We ran PBEsol + Kubo-Greenwood on boron atoms randomly occupying aluminum lattice sites in NiAl [Pm-3m, No. 221] (11.8 per 100 lattice sites, or 24% of the Al sites, atoms at rest, averaged over directions) (remark: the lattice partly rebuilt itself on relaxing; not fully relaxed) and found that its ρ_res is 76.1 micro-ohm cm and its specific residual resistivity of the defects ρ0/c is 6.5 μΩ cm per % of sites.

When rhodium atoms randomly occupying tungsten lattice sites in W [Im-3m, No. 229] (12.0 per 100 lattice sites, atoms at rest, averaged over directions) is calculated with LDA + Kubo-Greenwood on PBEsol geometries, the ρ_res is 52.2 micro-ohm cm and the specific residual resistivity of the defects ρ0/c is 4.4 μΩ cm per % of sites.

We ran PBEsol + Kubo-Greenwood on niobium atoms randomly occupying aluminum lattice sites in RuAl [Pm-3m, No. 221] (2.8 per 100 lattice sites, or 6% of the Al sites, atoms at rest, averaged over directions) and found that its ρ_res is 12.8 micro-ohm cm and its specific residual resistivity of the defects ρ0/c is 4.5 μΩ cm per % of sites.

When molybdenum atoms randomly occupying aluminum lattice sites in Al [Fm-3m, No. 225] (12.0 per 100 lattice sites, atoms at rest, averaged over directions) is calculated with PBEsol + Kubo-Greenwood, the ρ_res is 97.3 micro-ohm cm and the specific residual resistivity of the defects ρ0/c is 8.1 μΩ cm per % of sites.

When antimony atoms randomly occupying aluminum lattice sites in Al3Sc [Pm-3m, No. 221] (12.0 per 100 lattice sites, or 16% of the Al sites, atoms at rest, averaged over directions) is calculated with PBEsol + Kubo-Greenwood, the ρ_res is 36.5 micro-ohm cm and the specific residual resistivity of the defects ρ0/c is 3.0 μΩ cm per % of sites.